Computed values

Q: What does r²SCAN give for F interstitial migration in MoP (molybdenum phosphide) (P-6m2) (at the highest saddle for diffusion in three dimensions, F next to 1 P and 1 Mo)?
A: The shortest F-P distance is 1.73 Å, the shortest F-Mo distance is 2.05 Å, the distance of F from the nearest ideal P site is 1.21 Å and the length of F's hop is 2.27 Å.